Simulation summary

At the transition-state theory on rev-vdW-DF2//r2SCAN+rVV10 (no better than guessing on published processes) level, the initial uptake of tricarbonyl(trimethylenemethane)ruthenium with no inhibitor on disordered RuO2 layer on Ru(0001), with 3.8 OH per nm² (a model of ruthenium's native oxide) versus amorphous SiO2 with 4.1 OH per nm² (precursor at 10 Pa) (remark: this method missed its lab check on sticking probabilities; first steps on ideal surfaces, not a film's selectivity; one patch of a glass that a learned potential made; the limits are for a further step that takes 1 s or no time; the reference surface relaxed to a lower form; the slab has a lower form; this approach missed its lab check on selectivity; uptake on oxidised Ru may be too low) shows a lower limit of log10(uptake rate on oxidized Ru / uptake rate on SiO₂) at 250 °C of -1.1, a lower limit of log10(uptake rate on oxidized Ru / uptake rate on SiO₂) at 350 °C of -2.8, a log10 of the oxidized-Ru/SiO₂ uptake rate ratio, upper limit, at 250 °C of 3.6 and a log10 of the oxidized-Ru/SiO₂ uptake rate ratio, upper limit, at 350 °C of 5.2.

At the r²SCAN level, H interstitial defect in a low-density amorphous InGaZnO₄ network (4.75 g cm⁻³) (structure 4, 168 atoms per cell, EF = EC, μ = ½E(H₂)) (remark: a learned potential made the glass; the activation energy is too high, to judge by measurements) shows a ΔEf(min) + ΔEm(long-range) for charge state +1 of 0.33 eV.

At the rev-vdW-DF2 level, atomic N adsorbed on Rh(111) precovered with 13.9 F per nm² (1.01 nm² cell) shows a nearest surface Rh distance from adsorbate N of 1.89 Å.

According to RPBE at r2SCAN's lattice, the N(O)–C(O) pair in sapphire (alumina) (C1-symmetric defect with net charge -1) has a C–N bond length at the defect of 1.823 Å and a mean N–Al distance (defect N to 2 Al neighbours) of 1.849 Å.

According to HSE06 + Boltzmann transport with a constant relaxation time, triclinic Cu₂Mo₃Se₄ (space group P1̄) (structure optimized with r2SCAN, axes chosen so that c > b > a) (remark: the same calculation in r2SCAN missed its lab check on Hall coefficients for a constant mean free path; the mean Hall coefficient's sign depends on the scattering that is assumed; so anisotropic that a polycrystal's value can lie far from the mean) has a direction-averaged initial slope dρ_H/dB of the ordinary Hall resistivity at 295 K (negative if electron-like) of -16.5 ×10⁻¹⁰ m³/C.

At the PBEsol in Quantum ESPRESSO on r2SCAN+rVV10 geometries level, (001)-oriented polar orthorhombic HfO₂ (space group Pca2_1) between short-circuited (111)-oriented aluminum electrodes (single-domain film of 8 cation layers, sharp interfaces, fcc Al electrodes strained to the film lattice, P relative to cubic fluorite) (remark: not checked against measurements; the electrode is strained by up to 7.3%) shows an electric field across the film thickness (negative when opposing the polarisation) of 0.2 MV/cm.

According to HSE, W(Si) in beta-silicon carbide (energetically preferred configuration in each charge state) (remark: not checked against measurements) has a (0/+1) CTL above the VBM of 1.76 eV, a dε(+1/0)/dP, referenced to the VBM of 9 meV/GPa and a pressure derivative of the (+1/0) level depth below the conduction-band minimum of -12 meV/GPa. As measured, SiC (4H, P63mc) has a defect level below the conduction band of 1.45 eV (for W, deep donor (+/0), approximate optical photoionization threshold, photo-induced absorption threshold).

At the HSE level, Tiᵢ in m-hafnium oxide (total spin moment of 0 μB in the +2 charge state and 1 μB in the +1 charge state) (remark: the spin is unsure; a lower electronic state was found; the host also self-traps holes; such values missed their lab check) shows a luminescence band width at 0 K for capture of a hole by the defect with charge +1 of 0.50 eV.

According to r²SCAN, S(Si) in orthorhombic nickel monosilicide (space group Pnma) has a ΔV_rel, 192-site supercell of 2.2 Å^3, a distance from the point-defect atom to the closest nickel atom of 2.19 Å, a displacement of the S defect atom from its site center of 0.08 Å and a Q_Bader(S), defect atom of -0.65 e.

At the scalar-relativistic CCSD(T) level, an isolated pair of neutral Sn and Hf atoms (lowest electronic state found, head-on collision, by centre-of-mass energy) (remark: not checked against measurements; lacks spin-orbit coupling, which matters here) shows a distance of closest approach at 1 eV of 2.061 Å, a distance of closest approach at 3 eV of 1.965 Å, a distance of closest approach at 10 eV of 1.771 Å, a distance of closest approach at 30 eV of 1.532 Å and a distance of closest approach at 100 eV of 1.240 Å.

According to transition-state theory on optB88-vdW//r2SCAN+rVV10, pivalic acid adsorbed on SiOCH, modeled as methylated amorphous SiO₂ with 2.8 Si-CH₃ and 1.4 OH per nm² (1.45 nm² slab cell, gas phase at 10 Pa) (remark: not checked against measurements; one patch of a glass that a learned potential made; the slab may have a lower form) has a log10 of the fractional coverage of physisorbed or chemisorbed intact molecules in equilibrium with the gas at 250 °C, not counting reactions of -4.2.

At the RPBE level, the Cu adatom on Al-terminated C2/m CuAl(110) (ideal cut, lowest-energy termination, cell with β = 125°) (remark: the same calculation in r2SCAN missed its lab check on pure metals' adatoms; its lowest form is Cu on Al's site plus Al adatom; a lower path may exist; this ideal face wouldn't be stable in equilibrium) shows a barrier height for migration crosswise to [11̄0] of 0.60 eV, a diffusion activation energy Q = E_f + Em across [11̄0], stoichiometric crystal at 300 °C of 0.84 eV and a barrier height for diffusion across [11̄0] (lowest metastable state on the path taken as zero) of 0.54 eV.

According to harmonic transition-state theory on rev-vdW-DF2, splitting of chemisorbed CH₃CNCH₃ into adsorbed CH₃NCCH₂ and a hydrogen adatom on Al-terminated RuAl(100) (remark: this method missed its lab check on barriers) has a log10 k_fwd (s⁻¹) at 200 °C of -0.8, a log10 k_fwd (s⁻¹) at 300 °C of 1.5, a log10 k_fwd (s⁻¹) at 400 °C of 3.1 and a log₁₀(k_−1/s⁻¹), reverse step, per site with θ = 1 for each reacting adsorbate, T = 300 °C of 3.4.

According to ωB97X-D3(BJ), gaseous Fe(CO)5⁺ (doublet, cation of: pentacarbonyliron) has a zero-point vibrational energy of 1.140 eV.

According to ωB97M-V/SMD//B3LYP-D4, the aqueous cleavage of the Si-F bond of Si(SiH3)3-F (a cluster model of silicon after a halogen's etch) by water (helped by F⁻) (1 M etchant, 3 more waters treated explicitly, associative channel) (remark: this method missed its lab check) has an Eel(reactant complex) − Eel(separated reactants) of -38.6 kJ/mol, a relative electronic energy of TS1 (Si–O formation and 2 H transfers, separated reactants taken as zero) of -3.6 kJ/mol, an adduct-intermediate electronic energy measured from the reactants at infinite separation of -19.8 kJ/mol, an electronic energy of TS2 (Si-F bond cleavage) relative to the separated reactants of -9.4 kJ/mol and a ΔE_elec of the product complex vs. separated reactants of -32.1 kJ/mol.

At the harmonic transition-state theory on r2SCAN+rVV10//rev-vdW-DF2 level, SiHCH₂CHCH₂ dissociation into CH₂CHCH₂ and SiH on the Si-terminated (011) surface of PtSi (lattice axes b < a < c) (remark: the same calculation in rev-vdW-DF2 missed its lab check on barriers; the saddle has no imaginary mode on a rigid slab) shows a log10 k_fwd (s⁻¹) at 200 °C of 6.0, a log10 k_fwd (s⁻¹) at 300 °C of 7.4, a log10 k_fwd (s⁻¹) at 400 °C of 8.5 and a log₁₀(k_−1/s⁻¹), reverse step, per site with θ = 1 for each reacting adsorbate, T = 300 °C of 9.2.